G0W0@ωB97X-D3(BJ)//ωB97X-D3(BJ) predicts that gaseous GeMeF3 (name: trifluoro(methyl)germane) (remark: not checked against measurements) has a binding energy of occupied level 8, counted from the highest, with levels of like energy grouped of 24.4 eV and a binding energy of occupied level 9, counted from the highest, with levels of like energy grouped of 36.9 eV.
G0W0@ωB97X-D3(BJ)//ωB97X-D3(BJ) gives gaseous SbHBr2 (name: dibromohydridoantimony) (remark: not checked against measurements) a binding energy of occupied level 8, counted from the highest, with levels of like energy grouped of 24.0 eV and a binding energy of occupied level 9, counted from the highest, with levels of like energy grouped of 24.5 eV.
G0W0@ωB97X-D3(BJ)//ωB97X-D3(BJ) predicts that gaseous ZnMe(CH2Ph) (name: (benzyl)(methyl)zinc) (remark: not checked against measurements) has a binding energy of occupied level 8, counted from the highest, with levels of like energy grouped of 13.5 eV, a binding energy of occupied level 9, counted from the highest, with levels of like energy grouped of 13.5 eV, a binding energy of occupied level 10, counted from the highest, with levels of like energy grouped of 13.8 eV, a binding energy of occupied level 11, counted from the highest, with levels of like energy grouped of 14.2 eV, a binding energy of occupied level 12, counted from the highest, with levels of like energy grouped of 15.1 eV and a binding energy of occupied level 13, counted from the highest, with levels of like energy grouped of 15.3 eV.
G0W0@ωB97X-D3(BJ)//ωB97X-D3(BJ) gives gaseous AlMe2(OH) (name: hydroxodimethylaluminium) (remark: not checked against measurements) a binding energy of occupied level 8, counted from the highest, with levels of like energy grouped of 22.0 eV and a binding energy of occupied level 9, counted from the highest, with levels of like energy grouped of 30.3 eV.